First-principles data

According to ωB97X-D3(BJ), gaseous V(OH)⁺ (quartet, cation of: hydroxovanadium) has a r(V-O) of 1.728 angstrom.

According to B3LYP-D4/C-PCM, the third intermediate in the aqueous cleavage of the V-O bond of VO(OH)2-OVO(OH)2 (a cluster model of V2O5) by H2O2 (keeping its O-O bond) (3 further explicit waters, etchant at 1 mol/L, a path on which the metal first binds the new group; at this point: with the bond whole and a new group other than water on the metal) has a V–O distance to the leaving group of 1.854 angstrom.

At the ωB97X-D3(BJ) level, gaseous V(OH)⁻ (quartet, anion of: hydroxovanadium) shows a r(V-O) of 1.871 angstrom.

According to B3LYP-D4/C-PCM, the transition state in the aqueous cleavage of the V-O bond of VO(OH)2-OVO(OH)2 (a cluster model of V2O5) by OH⁻ (3 further explicit waters, etchant at 1 mol/L, hydrolysis; at this point: V-O breaks) has a V–O distance to the leaving group of 2.522 angstrom and a magnitude of the imaginary wavenumber of 66 1/cm.

According to ωB97X-D3(BJ), gaseous VO(NH2)⁻ (quartet, anion of: amidooxovanadium) has a r(V-O) of 1.633 angstrom, a r(V-N) of 1.978 angstrom and a θ(N–V–O) of 135 degrees.

According to ωB97X-D3(BJ), gaseous VOCl⁻ (quartet, anion of: chlorooxovanadium) has a r(V-O) of 1.627 angstrom, a r(V-Cl) of 2.343 angstrom and a θ(Cl–V–O) of 142 degrees.

At the ωB97X-D3(BJ) level, gaseous V(OiPr)3⁻ (quartet, anion of: triisopropoxovanadium) shows a V(center)–O(ligand) distance of 1.915 angstrom, a smallest O–V–O bond angle of 119 degrees and a largest angle subtended at V by two O atoms of 120 degrees.

At the ωB97X-D3(BJ) level, gaseous VO(NH2)2⁺ (singlet, cation of: diamidooxovanadium) shows a r(V-O) of 1.523 angstrom, a V(center)–N(ligand) distance of 1.783 angstrom, a bond angle ∠(N–V–N) of 117 degrees and a θ(N–V–O) of 110 degrees.